Computed values

r²SCAN predicts that NaNbN2 [No. 166] has a mean atomic volume of 11.9 A^3/atom.
GFN1-xTB (tight binding) gives Si6CGe5 [No. 156] (pressurized to 4 GPa) a mean atomic volume of 20.2 A^3/atom.